formula, system, functional, remark, length of the Rh–H bond [Å], shortest Rh–Rh bond length [Å], largest bond length d(Rh–Rh) [Å]
pristine Rh(111), "surface Rh atom (bonded to H and 9 Rh; level with the adsorbate-free surface's top heavy atom; one of 2 alike) beside reacted SiH(NMe2)3 (split into C6H18N3Si (on Rh) and H (on Rh)), coverage 1.01 per nm²", r2SCAN+rVV10, other products may be lower, 1.92, 2.63, 2.74